Computed values

[r2SCAN] UNi2P2 (I4/mmm): electronic density of states near the Fermi level (within about 0.4 eV) = 0.773 states/eV per atom, spin polarization near the Fermi level = 35.79 %, maximum local spin moment = 2.155 Bohr magnetons
[PBEsol] U4O8BrCl3, sheet: average nearest-neighbor distance = 2.268 Å, vertical distance between the top and bottom atoms = 7.286 Å, unit cell dimension a = 7.866 Å, unit-cell parameter b = 8.222 Å, average bond length from Br to its 3 closest atoms = 2.950 Å, average bond length from Cl to its 3 closest atoms = 2.804 Å